- α-cristobalite SiO2(101) surface with 4.9 single silanol groups per nm², C atom (bonded to H and 2 C; one of 3 alike) of intact adsorbed MgCp2, adsorbed at a surface density of 0.61 × 10¹⁴ per cm²: HSE06 ΔSCF on r²SCAN+rVV10 geometries (remark: its lab check passed, but had no case like this; partly dissociated, with a bond stretched by over 18%) core-level C 1s binding energy (from the vacuum level of the adsorbate-free surface, calibrated to one measured line) 289.19 eV
- Si(001)-(2×1) with SB steps having rebonded edges and H passivation away from the reaction site, reaction PH3(g) → PH2* + H* (dissociative adsorption; PH2 goes to the Si atom and H to the Ge atom) at two neighbouring rebonded atoms at a step's foot (bare Si and bare Ge), surface cell area 4.73 nm²: RPBE//r²SCAN+rVV10 (remark: r2SCAN+rVV10 missed its lab check on barriers) activation barrier (from the adsorbed state) 0.22 eV, transition-state energy (relative to the separated reactants) -0.60 eV, reverse barrier 1.19 eV
- amorphous Al2O3 film surface with an areal OH density of 7.2/nm², (1,3-cyclohexadiene)(p-cymene)ruthenium adsorbed, 1.11 nm² surface unit cell: transition-state theory on rev-vdW-DF2//r²SCAN+rVV10 (remark: not checked against measurements; includes a surface proton's move; one patch of a glass that a learned potential made; the slab has a lower form) Arrhenius activation energy of molecular desorption (250 °C) 0.97 eV, log10 of the rate constant of molecular desorption in s⁻¹ (150 °C) 7.0, log10 of the rate constant of molecular desorption in s⁻¹ (250 °C) 9.2, log10 of the rate constant of molecular desorption in s⁻¹ (350 °C) 10.7, log10 of the rate constant of molecular desorption in s⁻¹ (450 °C) 11.7
- W(110) (clean surface), C atom (in C4H4; bonded to H and C, and to 3 W of the surface) of reacted thiophene (split into C4H4 (on W) and S (on W)), adsorbed at a surface density of 0.88 × 10¹⁴ per cm²: PBEsol ΔSCF on r²SCAN+rVV10 geometries (remark: its lab check passed, but had no case like this; other products may be lower) core-level C 1s binding energy (from the Fermi level, calibrated to one measured line) 283.93 eV
- Ge-H hydrolysis of GeH(GeH3)2-H by H2O (Ge cluster model, aqueous), direct mechanism in pure water, no adduct, 6 extra explicit H2O: ωB97M-V/C-PCM//B3LYP-D4 (remark: this method missed its lab check; the change with temperature is unreliable; ωB97M-V's barriers for Ge and SiGe are far above those from measured etch rates) log10 of the Eyring rate per bond in s⁻¹ (80 °C, in pure water) -19.4, log10 of the Eyring rate per bond in s⁻¹ (160 °C, in pure water) -15.0
- glassy As2Se3, reaction As-As + H2O → As-OH + H-As of one molecule with one As-As bond, at one 2.52 Å bond picked for a low transition state, with the attacked As bonded to 2 Se and 1 As, and the leaving As to 2 Se and 1 As at angles of 86° and 96° to the bond: rev-vdW-DF2 on r²SCAN+rVV10 geometries (remark: barely checked against measurements; a learned potential made the glass; other bonds change too; probably about 0.2 eV too low, to judge by coupled cluster on molecules; the highest of 2 saddles; includes a lasting rearrangement of the glass) transition-state energy (relative to the free gas and the empty glass) 1.06 eV
- Ru [P63/mmc, #194], interstitial C diffusion: r2SCAN (remark: this method missed its lab check on diffusivities) migration barrier for diffusion in three dimensions (without zero-point energy) 1.56 eV, migration barrier for diffusion in three dimensions (with zero-point energy) 1.54 eV
- Si, O in an interstitial position, most stable geometry for each charge state: r2SCAN relaxation volume (charge 0) 12.4 Å³, slope of the formation energy with tensile biaxial strain in the (001) plane (charge 0) -95 meV/%, slope of the formation energy with tensile strain under uniaxial stress along [110] (charge 0, minimum over orientations) -99 meV/%, slope of the formation energy with tensile strain under uniaxial stress along [110] (charge 0, maximum over orientations) 10 meV/%
- NiSi2 [Fm-3m, #225], nitrogen displaced off-center from the silicon lattice site: LAK + defect scattering theory (remark: not checked against measurements; the real crystal may never be dilute in its defects; a host atom left its site as it relaxed) residual resistivity in the dilute limit 29.9 μΩ cm per at.%
- anatase TiO2, H in an interstitial position, charge +1, Cs symmetry, local vibrational mode: the highest of 2, mainly a stretch of O-H: PBEsol at r²SCAN's lattice harmonic wavenumber 3409 cm-1
- HfZrO4 [Pc, #7], H in an interstitial position, polar orthorhombic phase, Hf and Zr in alternate (001) planes, charge 0, spin 1/2, about C1 symmetry, nucleus: Hf with 7 O at 2.04 to 2.31 Å and 1 H at 2.41 Å, 3.37 Å from the atom with the most spin: HSE06 (remark: hardly checked against measurements for such a metal; this charge is never the stable one; the isotropic part lacks core polarization) isotropic ¹⁷⁷Hf hyperfine coupling a -9.76 MHz, axial ¹⁷⁷Hf hyperfine coupling b (A∥ = a + 2b) 1.16 MHz
- MoOF4 + SiH4 → MoH(SiH3O)F4 (addition, gas phase): ωB97X-D3(BJ) activation entropy at 298 K and 1 bar (from separated reactants, singlet path) -133.3 J/(mol K), zero-point contribution to the activation enthalpy (from separated reactants, singlet path) 7.2 kJ/mol
- clean RuAl(110) slab, Si atom (bonded to 3 H and N) of intact adsorbed SiH3(NMe2), adsorbed at a surface density of 1.00 × 10¹⁴ per cm²: r²SCAN ΔSCF on r²SCAN+rVV10 geometries (remark: its lab check passed, but had no case like this; at best metastable, as a reacted form is lower) core-level Si 2p3/2 binding energy (from the Fermi level, calibrated to one measured line) 101.23 eV
- amorphous multicomponent oxide with In, Ga and Zn cations in a mole ratio of 5:1:6, H atom (of a hydroxyl; nearest O at 0.970 and 2.22 Å; its O has Zn at 2.05 Å (which has 4 O), In at 2.37 Å (5 O), In at 2.41 Å (6 O)) at interstitial H (charge -1; as a hydroxyl; nearest metals Zn at 2.4 Å, Zn at 2.5 Å, In at 2.6 Å, In at 2.6 Å and In at 3.1 Å): r2SCAN (remark: such values missed their lab check, which had only other elements; a learned potential made the glass; it may ionize in a larger cell; metals trap two of the electrons, and in HSE06 such forms are almost never as stable as charge +1; includes a lasting rearrangement of the glass) quadrupole coupling C_Q of ²H 0.291 MHz, field-gradient asymmetry η 0.04
- first saddle point along the path for aqueous-phase Si–N cleavage by HF2⁻ in a Si(NH2)2F–NHSiH3 cluster representing silicon nitride, 2 further explicit waters, etchant at 1 mol/L, associative path; at this point: Si-F forms: B3LYP-D4/C-PCM Si-N distance (bond to the leaving group) 1.717 Å, magnitude of the imaginary frequency 96 cm-1, Si-F distance (forming bond) 2.490 Å, angle between the forming bond and the bond to the leaving group 80 degrees
- SiI2CH3 on the (110) surface of molybdenum: rev-vdW-DF2 shortest bond from adsorbate I to surface Mo 2.84 Å, longest C-H bond length within the adsorbate 1.11 Å, C-Si bond length within the adsorbate 1.90 Å, longest Si-I bond length within the adsorbate 2.84 Å